Computed values

compound, space group, method, shear modulus [GPa], elastic modulus [GPa]
SrAu8Bi3, R3m, r²SCAN+rVV10, 26, 71
Y2Ge2O7, P43212, DFT (r2SCAN), 61, 160.5
ordered ZnSe0.25S0.75, Pmn21, r²SCAN+rVV10, 33, 87
hafnium(I) chloride, R-3m, r²SCAN+D4, 17, 45
Cu2ZrSe2S, C2/m, DFT (r2SCAN), 24, 63
Sc12Ni6In, Im-3, DFT (r2SCAN), 37, 96
Nb2AlB6, P6/mmm, r²SCAN+rVV10, 165, 406
Cu6SnMoS8, F-43m, DFT (r2SCAN), 25, 67
InSnSe, R-3m, r²SCAN+rVV10, 14, 38
Sb3O3S, R-3, DFT (r2SCAN), 21, 46
Zr4Rh7Ge6, Im-3m, DFT (r2SCAN), 96, 246
Ca5ScO6, C2/m, DFT (r2SCAN), 89, 216
Na3WN3, Cc, DFT (r2SCAN), 31, 79
BiNiO4, I41md, r²SCAN+U, 57, 151
NaSn3, Pm-3m, DFT (r2SCAN), 8, 23
KSnO2, P21/c, r²SCAN+rVV10, 15, 37
ZrRuSi, P-62m, DFT (r2SCAN), 108, 275
PrPd3Sb2, C2/m, DFT (r2SCAN), 33, 90
tetraphosphorus triselenide, Pnma, r²SCAN+D4, 5, 14
Ca2ZrO4, P4122, DFT (r2SCAN), 45, 120
Tl2CdSnTe4, I-42m, r²SCAN+rVV10, 15, 38
kotulskite (PdTe), P63/mmc, DFT (r2SCAN), 20, 56
epsilon-oxovanadium(V) phosphate, Cc, DFT (r2SCAN), 43, 103
Ba6Ga2O8(O2), I4/m, DFT (r2SCAN), 25, 67
Y4P3Se, I4/mmm, DFT (r2SCAN), 64, 155
La3Al2Sn2, Immm, r²SCAN+rVV10, 40, 100
Sc8C3N, R-3m, DFT (r2SCAN), 59, 146
Gd7Ni2Te2, Imm2, DFT (r2SCAN), 27, 71
CaMnGe, P4/nmm, DFT (r2SCAN), 44, 105
La8Co3, R-3, DFT (r2SCAN), 6, 17
cubic BaNbO3, -, r²SCAN+rVV10, 102, 259
CaCu4As2, R-3m, DFT (r2SCAN), 22, 62